## CaGeO₆Se (P312, trigonal)
MS0 results
mean electron mass: 0.55 m_e

## ThOHCl (R-3m), neutral O vacancy, 32-atom cell, from the pure elements
DFT-LDA results
remark: doubtful: it includes the strain energy of another functional's geometry
defect formation energy: 6.67 eV

## MgO₃Ti perovskite (Pnma, orthorhombic)
hybrid DFT (HSE06) results
energy of formation: -3.02 eV/atom
expt.: MgO3Ti (geikielite, rhombohedral, R-3): formation enthalpy = -1573 kJ/mol, or -3.2601 eV/atom (298 K)

## potassium sodium lead chloride KNa₂Pb₂Cl₈ (P-1, triclinic)
PET-MAD-S 1.6 (machine-learned potential) results
transverse speed of sound in a polycrystal: 1.343 km/s
elastic Debye temperature: 141.8 K

## YbPt2 (Fd-3m), Cu substituting for Pt, 1 in 16
DFT (PBEsol) results
substitution energy: 0.78 eV

## tantalum molybdenum carbide Ta₃Mo₃C₄ (P4mm, tetragonal), (110)-oriented surface, 4.4 Å thick film
DFT (r2SCAN) results
surface energy: 1.80 J/m2

## rubidium platinum hydride Rb₂PtH₆ (Fm-3m, cubic), (110)-oriented surface, 8.9 Å thick film
PET-MAD-S 1.6 (machine-learned potential) results
surface energy: 0.24 J/m2

## plutonium nickel carbide PuNiC₂ (Amm2, orthorhombic)
vdW-DF-cx+SOC results
theoretical band gap: 0.00 eV